DFT results

We ran PBE+D3(BJ) on the (11-20) surface of Li2Si (space group R-3m) (6.5 Å film) and found that its work function is 3.41 eV.
We ran LDA on a 2D slab of ScInSe3 (space group P3m1, #156) (thickness of 3 layers) (remark: doubtful) and found that its work function is 3.93 eV.
We ran LDA on the (001) surface of RuCoAl2 (space group P21) (9.3 Å film) and found that its work function is 4.76 eV.
We ran PBEsol on the (010) face of NbAs2 (space group C2/m, #12) (3.4 Å thin film) and found that its work function is 5.00 eV.
We ran PBE on a 2D slab of PdNb2S6 and found that its work function is 5.59 eV.
We ran PBE on the (100) surface of TaNbN2 (space group Imm2) (7.3 Å film) and found that its work function is 4.23 eV.
We ran r2SCAN on the (001) surface of B20 MnSi (space group P213) (4.5 Å film) and found that its work function is 4.39 eV.
When the (010) face of YIrC2 (space group Amm2, #38) (11.6 Å thin film) is calculated with optB88-vdW, the work function is 4.30 eV.
When a 2D slab of alpha-As (thickness of 4 layers) is calculated with LDA, the work function is 4.37 eV. In experiments on As (R-3m), the work function is 3.75 eV (polycrystal, not well substantiated, photoelectric).
We ran PBEsol on the (100) face of CoNiSi4 (space group C2/m, #12) (18.5 Å thin film) and found that its work function is 4.95 eV.
When a sheet of TiPtSTe3 (space group Pm) (2 layers) is calculated with PBE+D3(BJ) (remark: doubtful), the work function is 4.40 eV.
We ran BLYP on the (110) face of LiCd (space group Fd-3m, #227) (9.2 Å thin film) and found that its work function is 3.60 eV.
We ran PBEsol on the (001) face of rock-salt ScN (space group Fm-3m, #225) (11.2 Å thin film) and found that its work function is 3.57 eV.
When the (010) face of BiVN2F2 (space group Cmmm, #65) (15.1 Å thin film) is calculated with LDA, the work function is 4.98 eV.
When the (001) surface of NaTl (space group Fd-3m) (5.6 Å film) is calculated with AM05, the work function is 2.29 eV.
When the (001) surface of IrCoGeSi (space group P21) (4.8 Å film) is calculated with r2SCAN, the work function is 4.72 eV.
We ran PBE on the (100) face of NiAl5 (space group Cmmm, #65) (7.8 Å thin film) and found that its work function is 4.43 eV.
When the (11-20) face of WC-type NbN (5.9 Å thin film) is calculated with r2SCAN, the work function is 4.11 eV. Measurements on NbN (phase not stated) find a work function of 3.92 eV.
We ran PBEsol on the (101) face of γ-TiAl (9.2 Å thin film) and found that its work function is 4.38 eV.
When the (100) surface of Ni2InBi (space group Pmn21) (4.1 Å film) is calculated with r2SCAN, the work function is 4.08 eV.
We ran PBEsol on a (110)-oriented film of RuTi (t ≈ 9 Å, outermost Ti atoms replaced with Nb) and found that its work function is 4.60 eV.
When the (11-20) face of HfTiC (space group R3m, #160) (6.3 Å thin film) is calculated with LDA, the work function is 3.41 eV.
We ran r2SCAN on a (110) film of BP (about 10 Å thick, with Sb for the outermost P) and found that its work function is 4.03 eV.
When the (100) surface of PdAg3 (space group Pnnm) (10.0 Å film) is calculated with optB86b-vdW, the work function is 4.79 eV.
When the (111) face of W3Ag (space group Pm-3m, #221) (4.6 Å thin film) is calculated with BLYP, the work function is 4.07 eV.
We ran PBEsol on the (010) face of CoNiCu (space group Imm2, #44) (7.0 Å thin film) and found that its work function is 4.91 eV.
When a sheet of 1T-PtSe2 (space group P-3m1) (3 layers) is calculated with PBE, the work function is 4.58 eV.
We ran RPBE on the (100) surface of VNbO4 (space group I-4m2) (7.7 Å film) and found that its work function is 4.25 eV.
When the (001) surface of ThSb (space group Fm-3m) (18.9 Å film) is calculated with LDA, the work function is 3.72 eV.
When a neutral Se-on-Sb antisite in a sheet of ScSbSeTe2 (35 atoms per supercell) is calculated with PBEsol (remark: doubtful), the work function is 5.14 eV.
We ran PBE on the (010) face of Zr3CN2 (space group Immm, #71) (6.9 Å thin film) and found that its work function is 2.55 eV.
We ran PBE on the (001) face of MnP-type VAs (9.4 Å thin film) and found that its work function is 4.62 eV.